DFT-HSE06 run on rutile TiO2 (space group P4_2/mnm, No. 136), Ru_Ti center, charge 0, spin 1, about D2h symmetry, nucleus: Ti with 6 O at 1.91 to 1.99 Å, 2.93 Å from the atom with the most spin, mean of 2 alike (remark: hardly checked against measurements for such a metal) finished: isotropic HFCC of titanium-47 = 0.29 MHz, axial component of the ⁴⁷Ti hyperfine tensor, (A∥ − a_iso)/2 = -0.18 MHz